Simulation summary

DFT-PBE predicts that a neutral Ir antisite on the Fe site (IrFe) in FeIrMn2 (Fm-3m) (32 atoms per supercell) has an average outward relaxation of the first-neighbor shell around the defect of 0.057 Å and a maximum atomic displacement in the host lattice of 0.057 Å.
DFT-PBE predicts that a (100)-oriented Ga2AlSb3 surface (I-4m2) (4.4-Å-thick slab) has an ionization potential of 4.96 eV.
DFT-PBEsol gives a (11-20)-oriented R8 Ge surface (H-terminated 6.2 Å slab) a surface energy γ relative to the bulk crystal and gas-phase H2 of 0.485 J/m2.
PW91 predicts that a (10-11)-oriented AgAl surface (R-3m) (7.7-Å-thick slab) (remark: doubtful) has a density of electronic states g(E) within roughly 0.2 eV on either side of the Fermi level of 0.356 states/eV per atom.
DFT-PBE gives the (110) surface of TaNbC2 (P4/mmm) (4.5 Å film) (remark: doubtful: it includes the strain energy of another functional's geometry) an E_surf of 1.64 J/m2.
DFT-PBE predicts that Al5GaP6 (P31m) has a volume of 20.9 Å3/atom.
HSE06@PBE gives a (010)-oriented Li2PdO2 surface (Immm) (7.6-Å-thick slab) an electron affinity χ of 2.69 eV.
DFT-PBEsol predicts that a (101)-oriented Hf2Si surface (I4/mcm) (14.0-Å-thick slab) has a density of electronic states g(E) within roughly 0.2 eV on either side of the Fermi level of 0.568 states/eV per atom.
DFT-r2SCAN gives a Ta atom occupying a vanadium lattice site (Ta_V) (site 2 of 2) in V3CrO8 (Cmmm) (1 out of 6) (remark: doubtful: it includes the strain energy of another functional's geometry) a ΔE_sub of -2.09 eV.
DFT-PBEsol gives a Sn atom occupying an In lattice site (SnIn) in AlInO3 (R3c) (1 out of 8) a ΔE_sub of 1.33 eV.
DFT-PBE gives N substituting for C (next to 4 Nb and 2 Ta) in Ta2NbC3 (I4/mmm) (1 in 15) a ΔE_sub of -0.76 eV.
DFT-PBEsol predicts that ordered MgSiAs0.5P1.5 (C2) has a volume of 21.3 Å3/atom.
rigid-ion Morse (force field) gives GeSi2O6 (C2) a volume of 13.7 Å3/atom.
HSE06@PBE predicts that LaYNb2O8 (C2) has a calculated band gap of 5.54 eV.
DFT-PBE gives a Co atom occupying a Si lattice site (CoSi) (site 6 of 8) in SnSi2 (P3m1) (1 out of 32) (remark: doubtful: it includes the strain energy of another functional's geometry) a ΔE_sub of 1.17 eV.
DFT-r2SCAN gives a neutral Ti antisite on the Pt site (TiPt) in TiPtSi (F-43m) (24 atoms per supercell) (remark: doubtful) a total magnetization of the cell of 4 μ_B.
DFT-PBE predicts that a Ga atom occupying a Zn lattice site (GaZn) (next to 1 S and 3 Se) in ordered ZnS0.5Se0.5 (P6_3mc) (1 out of 16) has a ΔE_sub of 1.35 eV.
r2SCAN+rVV10 predicts that a neutral Na vacancy in Na2ClBr (R-3m) (28-atom cell, from the pure elements) has an energy of formation of 4.92 eV.
DFT-r2SCAN gives the neutral Ta vacancy (VTa) (site 1 of 4) in Ta3CN2 (Pmm2) (24-atom host supercell, chemical potentials taken from the elemental phases) an energy of formation of 5.72 eV.
In experiments on Ta2O5 (phase not stated), the electron affinity is 3.3 eV. LAK predicts that a (010)-oriented Ta2O5 surface (Cmmm) (19.5-Å-thick slab) has an electron affinity χ of 4.36 eV.
DFT-r2SCAN predicts that a neutral Ga-on-As antisite in CuPt-ordered Ga2PAs (R3m) (28-atom cell, from the pure elements) has an energy of formation of 2.55 eV.
RPBE predicts that a (100)-oriented MnP-type NiSi surface (7.7-Å-thick slab) has a density of electronic states g(E) within roughly 0.2 eV on either side of the Fermi level of 0.585 states/eV per atom.
SCAN gives TiHfNbC3 (P3m1) a density of electronic states g(E) within roughly 0.4 eV on either side of the Fermi level of 0.239 states/eV per atom.
DFT-PBE gives SnSi3Ge4 (Amm2) a formation energy from the elements of 0.32 eV/atom.
PET-OMAD-S (machine-learned potential) predicts that TeSe7 (Pm-3m) (remark: doubtful: the cell and its end members may not have kept one structure) has a mixing energy relative to Te and Se in the Pm-3m structure of 9.760 meV/atom.
DFT-PBE predicts that ordered Sn0.25Ge0.25Si0.5O2 (Immm) has a harmonic mean of the directional hole effective masses of 1.498 m_0 and a formation energy referenced to the Cmmm phases of GeSiO4 and SnSiO4 of 20.92 meV/atom.
DFT-PBE predicts that a Pb atom occupying a Ta lattice site (PbTa) in TaNbCN (P3m1) (1 out of 9) has a ΔE_sub of 6.76 eV.
HSE03 gives a (11-20)-oriented ordered Mg0.5Zn0.5O surface (R3m) (8.1-Å-thick slab) an electron affinity χ of 3.18 eV.
PET-OMAD-S (machine-learned potential) predicts that LiCu2VS4 (P-42m) has a bulk modulus of 27 GPa.
DFT-r2SCAN gives a (11-20)-oriented TaWC surface (P3m1) (6.1-Å-thick slab) an E_surf of 3.66 J/m2.
DFT (LDA) predicts that a (11-20)-oriented In2AlP2As surface (P3m1) (8.3-Å-thick slab) has an electron affinity χ of 4.02 eV.
Experiment gives InSb (F-43m) a = 6.479 Å (zincblende). DFT (LDA) gives zinc-blende InSb (F-43m) a lattice parameter a of 6.459 Å.